[DFT-HSE06] rutile stannic oxide (P4₂/mnm, tetragonal), Ru at the Sn position (Ru_Sn), charge +1, spin 3/2, about D2h symmetry, nucleus: O with 1 Ru at 1.95 Å and 2 Sn at 2.11 to 2.13 Å, 1.95 Å from the atom with the most spin, mean of 4 alike: isotropic ¹⁷O hyperfine coupling a = -3.46 MHz, axial ¹⁷O hyperfine coupling b (A∥ = a + 2b) = -5.21 MHz, quadrupole coupling eQVzz/h of ¹⁷O = 5.98 MHz, field-gradient asymmetry η = 0.46, net spin on the atom (in its Voronoi cell) = 0.129 electrons, net s spin on the atom (in its PAW sphere) = 0.002 electrons
[r²SCAN on HSE06 geometries] alpha-aluminum oxide (R3̄c, rhombohedral), Ir at the Al position (Ir_Al), charge +3, spin 3/2, about C3 symmetry, nucleus: O with 1 Ir at 1.87 Å and 3 Al at 1.93 to 2.12 Å, 1.87 Å from the atom with the most spin, mean of 3 alike (remark: in a test radical the isotropic part was over 25% off the all-electron value): isotropic ¹⁷O hyperfine coupling a = -12.7 MHz, axial ¹⁷O hyperfine coupling b (A∥ = a + 2b) = 7.90 MHz
[r²SCAN on HSE06 geometries] cubic Y2O3 (Ia-3), Sc on Y's site, charge +1, spin 1/2, on the Y site with 6 O at a mean 2.28 Å, about C1 symmetry, nucleus: O with 4 Y at 2.23 to 2.35 Å, 2.98 Å from the atom with the most spin (remark: in a test radical the isotropic part was over 25% off the all-electron value): isotropic ¹⁷O hyperfine coupling a = -5.05 MHz, axial ¹⁷O hyperfine coupling b (A∥ = a + 2b) = -6.73 MHz
[PBEsol on HSE06 geometries] monoclinic hafnia, C–W complex (C_O–W_Hf), charge +1, spin 1/2, on the O site with 4 Hf at a mean 2.20 Å, about C1 symmetry, nucleus: O with 3 Hf at 2.03 to 2.14 Å, 2.9 Å from the atom with the most spin (remark: this charge is never the stable one): isotropic ¹⁷O hyperfine coupling a = -5.24 MHz, axial ¹⁷O hyperfine coupling b (A∥ = a + 2b) = -3.75 MHz, quadrupole coupling eQVzz/h of ¹⁷O = -0.52 MHz, net spin on the atom (in its Voronoi cell) = 0.026 electrons
[PBEsol on HSE06 geometries] hafnon (hafnium orthosilicate), Si–Si complex (Si_Hf–Si_Hf), charge +3, spin 3/2, about C1 symmetry, nucleus: O with 1 Si at 1.71 Å and 1 Hf at 2.33 Å, 3.05 Å from the atom with the most spin: isotropic ¹⁷O hyperfine coupling a = -9.03 MHz, axial ¹⁷O hyperfine coupling b (A∥ = a + 2b) = -29.0 MHz, quadrupole coupling eQVzz/h of ¹⁷O = -8.46 MHz, net spin on the atom (in its Voronoi cell) = 0.649 electrons
[r²SCAN on HSE06 geometries] MgO (magnesia) (Fm3̄m, cubic), Al–Sc complex (Al_Mg–Sc_Mg), charge +1, spin 1/2, about C2v symmetry, nucleus: O with 1 Al at 1.93 Å, 4 Mg at 2.05 to 2.35 Å and 1 Sc at 2.20 Å, 2.2 Å from the atom with the most spin, mean of 2 alike (remark: in a test radical the isotropic part was over 25% off the all-electron value): isotropic ¹⁷O hyperfine coupling a = -24.7 MHz, axial ¹⁷O hyperfine coupling b (A∥ = a + 2b) = -2.67 MHz
[r²SCAN on HSE06 geometries] rutile GeO2 (P42/mnm), Y on Ge's site, charge 0, spin 1/2, about Cs symmetry, nucleus: O with 2 Ge at 1.93 to 1.96 Å and 1 Y at 2.30 Å, with the most spin (remark: in a test radical the isotropic part was over 25% off the all-electron value): isotropic ¹⁷O hyperfine coupling a = -58.3 MHz, axial ¹⁷O hyperfine coupling b (A∥ = a + 2b) = -75.7 MHz
[DD-PBE0 on HSE06 geometries] monoclinic zirconium dioxide, Mg–vacancy complex (Mg_Zr–V_O), charge +1, spin 1/2, on the O site with 3 Zr at a mean 2.09 Å, about C1 symmetry, nucleus: O with 1 Mg at 2.19 Å and 2 Zr at 2.21 to 2.31 Å, with the most spin (remark: this charge is never the stable one): isotropic ¹⁷O hyperfine coupling a = -40.6 MHz, axial ¹⁷O hyperfine coupling b (A∥ = a + 2b) = -122 MHz, quadrupole coupling eQVzz/h of ¹⁷O = -14.0 MHz, net spin on the atom (in its Voronoi cell) = 0.820 electrons
[r²SCAN on HSE06 geometries] HfZrO₄ (HZO) (Pc, monoclinic), La–Sr complex (La_Zr–Sr_Hf), polar orthorhombic phase, Hf and Zr in alternate (001) planes, charge 0, spin 1/2, about C1 symmetry, nucleus: O with 1 Zr at 2.03 Å, 1 Hf at 2.07 Å, 1 O at 2.26 Å and 1 La at 2.59 Å, 2.26 Å from the atom with the most spin (remark: the defect's images may have set the spin's place; in a test radical the isotropic part was over 25% off the all-electron value): isotropic ¹⁷O hyperfine coupling a = -66.6 MHz, axial ¹⁷O hyperfine coupling b (A∥ = a + 2b) = -66.4 MHz
[PBEsol on HSE06 geometries] tetragonal SrTiO3 (I4/mcm), Tc on Ti's site, charge +2, spin 1/2, about C1 symmetry, nucleus: O with 1 Tc at 1.97 Å, 1 Ti at 1.98 Å and 2 Sr at 2.71 to 2.75 Å, 1.97 Å from the atom with the most spin (remark: some of the distortion may be the host's own): isotropic ¹⁷O hyperfine coupling a = 0.29 MHz, axial ¹⁷O hyperfine coupling b (A∥ = a + 2b) = -7.94 MHz, quadrupole coupling eQVzz/h of ¹⁷O = -2.38 MHz, net spin on the atom (in its Voronoi cell) = 0.058 electrons
[DFT-HSE06] beta-gallium(III) oxide, Ca–F complex (Ca_Ga–F_O), charge +1, spin 1/2, on the O site with 3 Ga at a mean 1.91 Å and the Ga site with 6 O at a mean 2.00 Å, about C1 symmetry, nucleus: O with 3 Ga at 1.84 to 1.97 Å, 2.79 Å from the atom with the most spin: isotropic ¹⁷O hyperfine coupling a = -13.7 MHz, axial ¹⁷O hyperfine coupling b (A∥ = a + 2b) = -11.4 MHz, quadrupole coupling eQVzz/h of ¹⁷O = 4.16 MHz, field-gradient asymmetry η = 0.48, net spin on the atom (in its Voronoi cell) = 0.064 electrons, net s spin on the atom (in its PAW sphere) = 0.002 electrons
[DD-PBE0 on HSE06 geometries] alpha-quartz silicon dioxide, P–S complex (P_Si–S_O), charge 0, spin 1/2, about C1 symmetry, nucleus: O with 1 P at 1.59 Å and 1 Si at 1.64 Å, 1.59 Å from the atom with the most spin (remark: this charge is never the stable one): isotropic ¹⁷O hyperfine coupling a = -8.79 MHz, axial ¹⁷O hyperfine coupling b (A∥ = a + 2b) = -2.90 MHz, quadrupole coupling eQVzz/h of ¹⁷O = -7.56 MHz, net spin on the atom (in its Voronoi cell) = 0.013 electrons